## potassium niobium oxide (KNb3O7) (space group I-4m2)
r2SCAN results
plasma energy (minimum over polarisation directions): 0.60 eV
solar absorptance of a flat surface: 52 %
light transmittance τv of a layer of thickness 200 nm under daylight illumination: 21 %

## intermetallic SrIn2Pb2 (space group I4/mmm), wavelength: 300, thickness: 10
PBEsol results
plasma energy (minimum over polarisation directions): 4.35 eV
300 nm reflectivity: 73 %
Q_LSP (−ε′/ε″) at 300 nm: 1.65
L* value: 84
a*: 1
CIELAB yellow-blue coordinate b*: -4

## intermetallic SrMg2Cd2 (space group I4/mmm), wavelength: 300, thickness: 10
PBEsol results
plasma energy (minimum over polarisation directions): 6.16 eV
300 nm reflectivity: 60 %
Q_LSP (−ε′/ε″) at 300 nm: 1.16
L* value: 85
a*: 5
CIELAB yellow-blue coordinate b*: 2

## thorium telluride (ThTe) (space group P-6m2)
r²SCAN+rVV10 results
plasma energy (minimum over polarisation directions): 0.83 eV
solar absorptance of a flat surface: 51 %
Q_LSP (−ε′/ε″) at 633 nm: 0.31
633 nm reflectivity: 34 %
light transmittance τv of a layer of thickness 200 nm under daylight illumination: 1 %
reflectance contrast between polarisations at 633 nm: 33 points

## lithium hydride (Li4H3) (space group R3m)
r2SCAN results
plasma energy (minimum over polarisation directions): 0.80 eV
solar absorptance of a flat surface: 58 %
Q_LSP (−ε′/ε″) at 633 nm: 0.00
633 nm reflectivity: 33 %
light transmittance τv of a layer of thickness 10 nm under daylight illumination: 93 %

## Na7CdBC57 (space group P1)
r2SCAN results
plasma energy (minimum over polarisation directions): 0.68 eV
Ep,mid/Ep,max of the three principal plasma energies: 0.90

## intermetallic In7Ga3Sn (space group I4mm)
r2SCAN results
plasma energy (minimum over polarisation directions): 8.03 eV
mean interband contribution to Im ε between 800 and 2500 nm: 83.9

## CuS (space group P-6m2), wavelength: 633, thickness: 200
PBEsol results
plasma energy (minimum over polarisation directions): 1.54 eV
Ep,mid/Ep,max of the three principal plasma energies: 1
spectral width of the transparent region above the lowest plasmon frequency: 0.38 eV
633 nm reflectivity: 19 %
Q_LSP (−ε′/ε″) at 633 nm: 0.00
L* value: 59

## CaBC5 (space group Amm2)
r2SCAN results
plasma energy (minimum over polarisation directions): 2.82 eV
solar absorptance of a flat surface: 47 %
Q_LSP (−ε′/ε″) at 532 nm: 0.00
532 nm reflectivity: 23 %
light transmittance τv of a layer of thickness 10 nm under daylight illumination: 88 %

## nickel sulfide (NiS2) (space group P-4m2)
r2SCAN results
plasma energy (minimum over polarisation directions): 3.07 eV
solar absorptance of a flat surface: 34 %
light transmittance τv of a layer of thickness 200 nm under daylight illumination: 0.0 %
633 nm reflectivity: 58 %
Q_LSP (−ε′/ε″) at 633 nm: 0.44
reflectance contrast between polarisations at 633 nm: 15 points

## copper indium selenide (CuIn2Se4) (space group I-4)
r²SCAN+rVV10 results
plasma energy (minimum over polarisation directions): 2.54 eV
solar absorptance of a flat surface: 71 %
Q_LSP (−ε′/ε″) at 633 nm: 0.00
633 nm reflectivity: 16 %
light transmittance τv of a layer of thickness 200 nm under daylight illumination: 33 %
reflectance contrast between polarisations at 633 nm: 1 points

## nickel phosphide (NiP3) (space group Im-3), wavelength: 633, thickness: 10
r2SCAN results
plasma energy (minimum over polarisation directions): 2.66 eV
Ep,mid/Ep,max of the three principal plasma energies: 1
width of the photon-energy interval showing hyperbolic behaviour: 0.00 eV
reflectance contrast between polarisations at 633 nm: 0 points

## intermetallic KBi (space group Pmma)
r2SCAN results
plasma energy (minimum over polarisation directions): 1.90 eV
solar absorptance of a flat surface: 49 %
Q_LSP (−ε′/ε″) at 1550 nm: 0.00
1550 nm reflectivity: 35 %
reflectance contrast between polarisations at 1550 nm: 54 points
Ep,mid/Ep,max of the three principal plasma energies: 0.47

## intermetallic CsRbAu (space group Cmcm), wavelength: 555, thickness: 200
PBEsol results
plasma energy (minimum over polarisation directions): 1.91 eV
Ep,mid/Ep,max of the three principal plasma energies: 0.77
spectral width of the transparent region above the lowest plasmon frequency: 0.00 eV
555 nm reflectivity: 22 %
Q_LSP (−ε′/ε″) at 555 nm: 0.00
L* value: 54

## intermetallic CaIrGa (space group Pnma), wavelength: 633, thickness: 10
PBE results
plasma energy (minimum over polarisation directions): 3.32 eV
633 nm reflectivity: 63 %
Q_LSP (−ε′/ε″) at 633 nm: 0.18
L* value: 83
a*: 0.00
CIELAB yellow-blue coordinate b*: 5

## Sc2SCl2 (space group P-3m1), wavelength: 633, thickness: 10
PBEsol results
plasma energy (minimum over polarisation directions): 0.22 eV
spectral width of the transparent region above the lowest plasmon frequency: 1.06 eV
633 nm reflectivity: 45 %
Q_LSP (−ε′/ε″) at 633 nm: 0.00
L* value: 72
a*: 2

## lithium platinum antimonide (Li2PtSb) (space group F-43m), wavelength: 800, thickness: 10
PBEsol results
plasma energy (minimum over polarisation directions): 6.11 eV
Ep,mid/Ep,max of the three principal plasma energies: 1
spectral width of the transparent region above the lowest plasmon frequency: 0.00 eV
800 nm reflectivity: 83 %
Q_LSP (−ε′/ε″) at 800 nm: 2.99
L* value: 51

## RaAcAu3Pb (space group P3m1), wavelength: 633, thickness: 10
r2SCAN results
plasma energy (minimum over polarisation directions): 1.71 eV
633 nm reflectivity: 60 %
Q_LSP (−ε′/ε″) at 633 nm: 0.43
L* value: 80
a*: 0.00
CIELAB yellow-blue coordinate b*: 7

## barium bismuth platinum oxide (Ba2BiPtO6) (space group Fm-3m)
r2SCAN results
plasma energy (minimum over polarisation directions): 3.19 eV
solar absorptance of a flat surface: 65 %
light transmittance τv of a layer of thickness 200 nm under daylight illumination: 3 %

## yttrium thorium selenide (YThSe2) (space group R-3m), wavelength: 633, thickness: 10
PBEsol results
plasma energy (minimum over polarisation directions): 5.53 eV
633 nm reflectivity: 59 %
Q_LSP (−ε′/ε″) at 633 nm: 0.92
L* value: 72
a*: 10
CIELAB yellow-blue coordinate b*: 12

## BiTh2SbN2 (space group Pccm), wavelength: 1064, thickness: 10
r2SCAN results
plasma energy (minimum over polarisation directions): 1.14 eV
1064 nm reflectivity: 70 %
Q_LSP (−ε′/ε″) at 1064 nm: 3.55
L* value: 73
a*: 7
CIELAB yellow-blue coordinate b*: 11

## silver oxide (AgO) (space group Cccm)
r²SCAN+rVV10 results
plasma energy (minimum over polarisation directions): 2.48 eV
solar absorptance of a flat surface: 53 %
Q_LSP (−ε′/ε″) at 633 nm: 0.00
633 nm reflectivity: 12 %
reflectance contrast between polarisations at 633 nm: 19 points

## cesium copper selenide (CsCu2Se2) (space group Pmm2), wavelength: 633, thickness: 10
r2SCAN results
plasma energy (minimum over polarisation directions): 0.08 eV
spectral width of the transparent region above the lowest plasmon frequency: 1.23 eV
633 nm reflectivity: 22 %
Q_LSP (−ε′/ε″) at 633 nm: 0.00
L* value: 32
a*: 31

## intermetallic MgPt2Al2 (space group P-3m1), wavelength: 633, thickness: 10
PBEsol results
plasma energy (minimum over polarisation directions): 5.98 eV
633 nm reflectivity: 50 %
Q_LSP (−ε′/ε″) at 633 nm: 0.34
L* value: 70
a*: 9
CIELAB yellow-blue coordinate b*: -10

## lithium magnesium palladium germanide (LiMgPdGe) (space group F-43m)
r2SCAN results
plasma energy (minimum over polarisation directions): 6.44 eV
solar absorptance of a flat surface: 36 %
Q_LSP (−ε′/ε″) at 633 nm: 0.99
633 nm reflectivity: 47 %
light transmittance τv of a layer of thickness 10 nm under daylight illumination: 82 %
reflectance contrast between polarisations at 633 nm: 0 points

## intermetallic Li4Au2InSn (space group I-42d)
r2SCAN results
plasma energy (minimum over polarisation directions): 6.02 eV
solar absorptance of a flat surface: 24 %
Q_LSP (−ε′/ε″) at 633 nm: 3.43
633 nm reflectivity: 86 %
light transmittance τv of a layer of thickness 10 nm under daylight illumination: 69 %
reflectance contrast between polarisations at 633 nm: 2 points

## calcium copper phosphide (CaCu4P2) (space group R-3m)
r²SCAN+rVV10 results
plasma energy (minimum over polarisation directions): 2.88 eV
solar absorptance of a flat surface: 56 %
Q_LSP (−ε′/ε″) at 633 nm: 0.00
633 nm reflectivity: 46 %

## InTe (space group Fm-3m)
r²SCAN+rVV10 results
plasma energy (minimum over polarisation directions): 6.80 eV
solar absorptance of a flat surface: 38 %
Q_LSP (−ε′/ε″) at 1064 nm: 7.09
1064 nm reflectivity: 94 %
light transmittance τv of a layer of thickness 10 nm under daylight illumination: 29 %
reflectance contrast between polarisations at 1064 nm: 0 points

## Li8OF3 (space group R-3m)
r²SCAN+rVV10 results
plasma energy (minimum over polarisation directions): 1.38 eV
solar absorptance of a flat surface: 34 %
Q_LSP (−ε′/ε″) at 633 nm: 8.56
633 nm reflectivity: 65 %

## barium cadmium carbide (BaCdC4) (space group Fmmm), wavelength: 450, thickness: 10
PBEsol results
plasma energy (minimum over polarisation directions): 2.01 eV
Ep,mid/Ep,max of the three principal plasma energies: 1
450 nm reflectivity: 41 %
Q_LSP (−ε′/ε″) at 450 nm: 0.07
L* value: 75
a*: 0.00

## palladium tin selenide (Pd3Sn2Se2) (space group R-3m), wavelength: 633, thickness: 10
PBEsol results
plasma energy (minimum over polarisation directions): 2.89 eV
633 nm reflectivity: 55 %
Q_LSP (−ε′/ε″) at 633 nm: 0.00
L* value: 77
a*: 2
CIELAB yellow-blue coordinate b*: 1

## BaNi2Te2 (space group I4/mmm)
r2SCAN results
plasma energy (minimum over polarisation directions): 3.44 eV
solar absorptance of a flat surface: 56 %
light transmittance τv of a layer of thickness 200 nm under daylight illumination: 0.0 %